restructured a-Si$_{3}$N$_{4}$ with NH$_{2}$ and NH, one impact of a neutral 5 eV H atom, incidence along the normal, b = 0.60 Å to H at height 0.7 Å above the top and b = 0.66 Å to N at the top, aimed 0.1 Å from the highest Si atom, slab at 0 K, depths referenced to the host's highest atom, positive below, negative above | r2SCAN molecular dynamics (remark: one trajectory, not a mean; a learned potential made the glass) | projectile d$_{NN}$ (t = 0.3 fs) 2.82 angstrom | projectile d$_{NN}$ (t = 2.3 fs) 2.21 angstrom | projectile d$_{NN}$ (t = 4.4 fs) 1.61 angstrom | projectile d$_{NN}$ (t = 6.4 fs) 1.07 angstrom | projectile d$_{NN}$ (t = 8.5 fs) 0.82 angstrom | projectile d$_{NN}$ (t = 8.9 fs) 0.84 angstrom